[PBE0-D3(BJ)/SMD//B3LYP-D4 with no outer waters] the aqueous equilibrium [MoO3(C3H2O4)(H2O)]²⁻ + C3H4O4 ⇌ [MoO2(C3H2O4)(C3H3O4)(OH)]²⁻ + H2O, ligand, in any protonation state: malonate (remark: not checked against measurements, and ωB97M-V/SMD's mean absolute error on binding constants is 9.3 log units): log K value for the reaction at 25 °C = 6.2
[ωB97M-V/C-PCM//B3LYP-D4 with no outer waters] the aqueous equilibrium [Hf(OH)6]²⁻ + C2H5NO2 ⇌ [Hf(C2H3NO2)(OH)4]²⁻ + 2 H2O, ligand, in any protonation state: acetohydroxamate (remark: not checked against measurements, and ωB97M-V/SMD's mean absolute error on binding constants is 9.3 log units): log K value for the reaction at 25 °C = 7.5
[ωB97M-V/SMD//B3LYP-D4 with 12 explicit outer waters plus a DLPNO-CCSD(T) correction found without them] complexation reaction [As(C2H4NO2)(OH)2] + C2H5NO2 ⇌ [As(C2H4NO2)2(OH)] + H2O in aqueous medium, ligand, in any protonation state: glycinate (remark: not checked against measurements, and ωB97M-V/SMD's mean absolute error on binding constants is 2.5 log units; a species may have a lower form): log K value for the reaction at 25 °C = -6.3
[ωB97M-V/C-PCM//B3LYP-D4 with no outer waters] ligand-exchange equilibrium [Hf(OH)2(H2O)6]²⁺ + C4H6O5 ⇌ [Hf(C4H4O5)(H2O)5]²⁺ + 3 H2O in water, ligand, in any protonation state: L-malate (remark: not checked against measurements, and ωB97M-V/SMD's mean absolute error on binding constants is 9.3 log units): log K value for the reaction at 25 °C = 6.6
[ωB97M-V/C-PCM//B3LYP-D4 with no outer waters] the aqueous equilibrium [WO(OH)3(H2O)2] + C2H5NO2 ⇌ [WO(C2H4NO2)(OH)2(H2O)] + 2 H2O, ligand, in any protonation state: glycinate (remark: not checked against measurements, and ωB97M-V/SMD's mean absolute error on binding constants is 9.3 log units): log K value for the reaction at 25 °C = 8.1
[PBE0-D3(BJ)/SMD//B3LYP-D4 with no outer waters] reaction [WO2(C3H2O4)(OH)2]²⁻ + C3H4O4 ⇌ [WO2(C3H2O4)2]²⁻ + 2 H2O in aqueous solution, ligand, in any protonation state: malonate (remark: not checked against measurements, and ωB97M-V/SMD's mean absolute error on binding constants is 9.3 log units): log K value for the reaction at 25 °C = 6.7
[ωB97M-V/SMD//B3LYP-D4 with 12 explicit outer waters plus a DLPNO-CCSD(T) correction found without them] the aqueous equilibrium [Zr(C2H3O2)(OH)(H2O)5]²⁺ + C2H4O2 ⇌ [Zr(C2H3O2)2(H2O)4]²⁺ + 2 H2O, ligand, in any protonation state: acetate (remark: not checked against measurements, and ωB97M-V/SMD's mean absolute error on binding constants is 2.5 log units): log K value for the reaction at 25 °C = 2.4
[r2SCAN-D4/SMD//B3LYP-D4 with no outer waters] reaction [Ge(OH)6]²⁻ + C2H4O3 ⇌ [Ge(C2H2O3)(OH)4]²⁻ + 2 H2O in aqueous solution, ligand, in any protonation state: glycolate (remark: not checked against measurements, and ωB97M-V/SMD's mean absolute error on binding constants is 9.3 log units): log K value for the reaction at 25 °C = 15.2
[r2SCAN-D4/SMD//B3LYP-D4 with 12 explicit outer waters] aqueous conversion of [Mo(OH)4(H2O)2] and H4SiO4 into [Mo(H3SiO4)(OH)3(H2O)] with elimination of 2 H2O, ligand, in any protonation state: silicate (remark: not checked against measurements, and ωB97M-V/SMD's mean absolute error on binding constants is 2.5 log units): log K value for the reaction at 25 °C = -1.0
[ωB97M-V/SMD//B3LYP-D4 with no outer waters] the aqueous equilibrium [Ge(OH)5]⁻ + C6H6O ⇌ [Ge(C6H5O)(OH)4]⁻ + H2O, ligand, in any protonation state: phenolate (remark: not checked against measurements, and ωB97M-V/SMD's mean absolute error on binding constants is 9.3 log units): log K value for the reaction at 25 °C = 0.0, standard-state reaction Gibbs free energy (25 °C) = 0.1 kJ mol⁻¹